Computed values

compound, space group, method, remark, mixing energy relative to Sr3TaN3 and Ba3TaN3 in the Cmcm structure [meV per atom]
Ba3Sr3Ta2N6, Pm, LAK, doubtful: it includes the strain energy of another functional's geometry, 17.59